Calculated properties

tantalum boride Ta3B7 (space group P6/m, hexagonal) by PBE -> heat of formation -0.63 eV per atom